DFT results

Crystal; Case; Method; Remark; Result
bare W(110) surface; "reaction Mo(MeCp)(CO)2(NO) → O* + C8H7MoNO2* (Mo(MeCp)(CO)2(NO) = dicarbonyl(methylcyclopentadienyl)(nitrosyl)molybdenum) at a full inhibitor layer of aniline (bound by aniline → C6H6N* + ½ H2; 2.0 per nm²), less one molecule per cell,, A = 1.48 nm² per cell"; r2SCAN+rVV10; -; "Bader charge of the reacting W atom at the transition state 0.36 e; Bader charge of the reacting N atom at the transition state -1.07 e; Bader charge of the reacting O atom at the transition state -0.74 e"
bare Ru(0001) surface; reaction WCl5 → WCl3* + Cl* + Cl* (in which further bonds part too), A = 1.01 nm² per cell; r2SCAN+rVV10; -; "Bader charge of the reacting W atom at the transition state 1.61 e; Bader charge of the reacting Cl atom at the transition state -0.50 e"
amorphous WO₃ with an OH density of 4.1 nm⁻², as a model of native W oxide; reaction OH* + EtOH → OEt* + H2O (EtOH = ethanol), A = 1.46 nm² per cell; r2SCAN+rVV10; one patch of a glass that a learned potential made; "Bader charge of the reacting W atom at the transition state 3.07 e; Bader charge of the reacting H atom at the transition state 0.64 e"
bare tetragonal W2N(001), of the β-Mo2N type; reaction RuO4 → RuO3* + O*, A = 1.46 nm² per cell; r2SCAN+rVV10; "other bonds change too; the saddle may be that of another motion; the slab has a lower form"; "Bader charge of the reacting W atom at the transition state 1.57 e; Bader charge of the reacting Ru atom at the transition state 0.79 e; Bader charge of the reacting O atom at the transition state -1.03 e"